Compound & Symmetry & System & Theory & Result \\
\hline
TlRhRuTi & No. 216 & - & PET-OMat-S (machine-learned potential) & bulk modulus 177 GPa \\
HgAsSb & No. 156 & under biaxial strain of +2% in the (0001) plane & mBEEF & cell volume per atom 26 Å³/atom \\
C₂₂H₁₅Br₂O₆P & No. 1 & - & DD-RSH-CAM & calculated min. direct gap 6.017 eV \\
La5LuAs6 & C2/m & - & DFT-r2SCAN & electronic density of states near the Fermi level (within about 0.4 eV) 0.086 states/eV per atom \\
Co3Pd & P-6m2 & spins ferromagnetic & WC & electronic density of states near the Fermi level (within about 0.2 eV) 0.989 states/eV per atom; average vF 2.980 10⁵ m/s; electron spin polarization in an energy window around EF -68.15 %; highest spin moment of any atom 1.734 Bohr magnetons \\
1T-Sc₂CCl₂ & - & - & rev-vdW-DF2 & elastic stiffness coefficient c13 11.19 GPa; elastic stiffness coefficient c33 48.23 GPa; elastic stiffness coefficient c44 7.61 GPa; Poisson's ratio from the Hill-averaged bulk and shear moduli 0.265 \\
SrCu2O3 & Pmmn & - & DFT-HSE06 & calculated band gap 0.0 eV \\
TaSrNO₂ & No. 26 & - & DFT-PBEsol & electron effective mass 0.50 m₀ \\